* hydroxylated (101) face of α-cristobalite SiO2 with 4.9 OH nm⁻² present as single silanols, band of the O-H stretch of weakly hydrogen-bonded OH bonded to Si (one mode per cell) at the reacting site after the step O-H* + SiH2I2 → O-SiH2I* + HI, 1.6 nm² surface cell: r2SCAN+rVV10 (remark: the product may have lower forms) average bond length for the stretching mode 0.967 angstrom, longitudinal Cartesian force constant between the bonded atoms 46.8 eV/Å², d(H···I) 2.83 angstrom
* hydroxylated m-HfO2(-111) with 2.3 terminal and 2.3 bridging OH groups per nm², band of the antisymmetric Hf-O stretch of O bonded to three Hf and Ru (the higher in wavenumber of 2 such; one mode per cell) at the reacting site after the step O-H* + RuCp2 → O-Ru(C5H5)* + CpH, 1.3 nm² surface cell: GGA-PBEsol (remark: the product may have lower forms) average bond length for the stretching mode 2.141 angstrom
* Si(100)-(2×1), with one OH and one H on each dimer, and every OH on the same side of the row, band of the Hf-O stretch of O bonded to Hf and Si (mixed with the motion of the slab's own bonds; Si-O stretch of O bonded to Hf and Si; one mode per cell) at the reacting site before the step O-H* + O-HfCl3* → (O)2HfCl2* + HCl (earlier: HfCl4 binds at O-H and loses Cl as HCl), 1.2 nm² cell: r2SCAN+rVV10 average bond length for the stretching mode 1.922 angstrom, longitudinal Cartesian force constant between the bonded atoms 20.8 eV/Å², participation of the named motion in the band 45 %
* pristine Mo(110) slab, band of the antisymmetric C-H stretch of CH3 bonded to three Mo (one mode per cell) at the reacting site after the step GaMe3 → GaMe2* + Me*, 1.1 nm² surface cell: GGA-PBEsol (remark: the product may have lower forms) average bond length for the stretching mode 1.135 angstrom